compound  space group  theory  remark  result
Zr6NiGa2  P-62m  DFT (r2SCAN)  -  average volume per atom 20 A^3/atom
BaFe3O6  C2/m  r²SCAN+U  -  average volume per atom 15 A^3/atom
CaCd2AsP  P3m1  HSEsol  -  total magnetic moment per atom 0.0 μ_B/atom
monoclinic AcNpO₄  No. 14  DFT (r2SCAN)  the magnetic order is undecided  largest atomic magnetic moment 1.73 μB; magnetisation μ0M 0.25 T; ferromagnetic stabilization energy relative to the lowest competing magnetic order 0.0 meV per magnetic atom